DFT results

one-shot HSE06 on r2SCAN+rVV10 orbitals and geometries run on free-standing (100) slab of monoclinic (P21/c) ZrO2 with 6 cation layers, with 2 × (O replaced by 2 F) on each face per 28 Å² cell (remark: this method missed its lab check; the k-mesh can miss a band edge) finished: mean bulk-based ionization potential (IP) of the top and bottom surfaces = 8.48 eV
one-shot HSE06 on r2SCAN+rVV10 orbitals and geometries run on unsupported 5-cation-layer (111) slab cleaved from ferroelectric o-Hf0.5Zr0.5O2 (Pca21), polar axis c, Hf and Zr in alternate planes, at -1.5% biaxial strain, bare (remark: not checked against measurements; the k-mesh can miss a band edge) finished: ionization energy (IE) of the surface toward which the polarization points = 5.96 eV, E_vac − E_VBM at the negative polar surface = 8.12 eV, E_vac − E_CBM at the positive polar face = 1.99 eV, electron affinity of the negative polar surface = 4.15 eV, calculated band gap (counting any surface states) = 4.0 eV